Computed values

When the Hf-Zr compound HfZr$_2$ (C2/m, no. 12) is calculated with a learned potential, harmonic, on a structure that the potential relaxed and DFT didn't, the minimum optical mode frequency at Γ from a machine-learning force field (MLFF, imaginary modes negative) is 65 cm⁻¹, the maximum phonon frequency at Γ from a machine-learned interatomic potential (no NAC) is 202 cm⁻¹, the lowest phonon frequency at cell-doubling wavevectors from a machine-learning potential (negative if imaginary) is 35 cm⁻¹, the MLIP minimum phonon frequency ω$_{min}$ (negative if imaginary, otherwise 0) is 0 cm⁻¹, the phonon ω$_{max}$ (MLIP) is 212 cm⁻¹ and the average vibrational frequency calculated with a machine-learned force field is 130 cm⁻¹.
When sodium nickel oxide (NaNi$_3$O$_6$) (C2/m, no. 12) is calculated with a learned potential, harmonic, on a structure that the potential relaxed and DFT didn't, the minimum optical mode frequency at Γ from a machine-learning force field (MLFF, imaginary modes negative) is 126 cm⁻¹, the maximum phonon frequency at Γ from a machine-learned interatomic potential (no NAC) is 661 cm⁻¹, the lowest phonon frequency at cell-doubling wavevectors from a machine-learning potential (negative if imaginary) is 36 cm⁻¹, the MLIP minimum phonon frequency ω$_{min}$ (negative if imaginary, otherwise 0) is 0 cm⁻¹, the phonon ω$_{max}$ (MLIP) is 671 cm⁻¹ and the average vibrational frequency calculated with a machine-learned force field is 422 cm⁻¹.
We ran a learned potential, harmonic, on a structure that the potential relaxed and DFT didn't on AgInP2O7 (P21/c) (element: Ag) and found that its minimum optical mode frequency at Γ from a machine-learning force field (MLFF, imaginary modes negative) is 38 cm⁻¹, its maximum phonon frequency at Γ from a machine-learned interatomic potential (no NAC) is 1269 cm⁻¹, its lowest phonon frequency at cell-doubling wavevectors from a machine-learning potential (negative if imaginary) is 35 cm⁻¹, its MLIP minimum phonon frequency ω$_{min}$ (negative if imaginary, otherwise 0) is 0 cm⁻¹, its phonon ω$_{max}$ (MLIP) is 1291 cm⁻¹ and its average vibrational frequency calculated with a machine-learned force field is 478 cm⁻¹.
When potassium copper sulfide (K$_2$Cu$_{10}$S$_7$) (C2, no. 5) is calculated with PET-MAD, harmonic, on a structure that the potential relaxed and DFT didn't, the minimum optical mode frequency at Γ from a machine-learning force field (MLFF, imaginary modes negative) is 22 cm⁻¹, the maximum phonon frequency at Γ from a machine-learned interatomic potential (no NAC) is 337 cm⁻¹, the lowest phonon frequency at cell-doubling wavevectors from a machine-learning potential (negative if imaginary) is -9 cm⁻¹ and the phonon ω$_{max}$ (MLIP) is 348 cm⁻¹.